Calculated properties

With r2SCAN+rVV10, we obtain for an unsupported (100) nanosheet comprising 5 cationic layers of orthorhombic Pbcn-Hf₀.₅Zr₀.₅O₂ (pristine surface, alternating planes of hafnium and zirconium, indexed using lattice parameters 4.9, 5.7 and 5.2 Å) (remark: not checked against measurements) a mean cation Bader charge in cation layer 1 (counted from the surface, mean of both faces) of 2.56 e, a mean cation Bader charge in cation layer 2 (counted from the surface, mean of both faces) of 2.68 e and a mean cation Bader charge in cation layer 3 (counted from the surface, mean of both faces) of 2.68 e.
Calculations on an isolated slab with 7 metal-atom layers built from bulk antipolar Pbca ZrO₂ in the (011) orientation (indexing cell: 10.1 × 5.3 × 5.1 Å, adsorbates: none) with r2SCAN+rVV10 (remark: not checked against measurements) yield a mean cation Bader charge in cation layer 1 (counted from the surface, mean of both faces) of 2.58 e, a mean cation Bader charge in cation layer 2 (counted from the surface, mean of both faces) of 2.65 e, a mean cation Bader charge in cation layer 3 (counted from the surface, mean of both faces) of 2.68 e and a mean cation Bader charge in cation layer 4 (counted from the surface, mean of both faces) of 2.68 e.
With r2SCAN+rVV10, we obtain for a vacuum-separated HfO₂ (110) slab containing 8 cation planes and constructed from the cubic structure (space group Fm-3m) (surface loading of 3 H₂O for every 36 Å² of each face) (remark: not checked against measurements; the film left that phase as it relaxed, and what it became depends on the search; some molecules are loosely bound and turn easily; sensitive to the arrangement of H) a mean cation Bader charge in cation layer 1 (counted from the face with the higher vacuum level) of 2.66 e, a mean cation Bader charge in cation layer 2 (counted from the face with the higher vacuum level) of 2.66 e, a mean cation Bader charge in cation layer 3 (counted from the face with the higher vacuum level) of 2.66 e, a mean cation Bader charge in cation layer 4 (counted from the face with the higher vacuum level) of 2.66 e, a mean cation Bader charge in cation layer 5 (counted from the face with the higher vacuum level) of 2.66 e and a mean cation Bader charge in cation layer 6 (counted from the face with the higher vacuum level) of 2.66 e.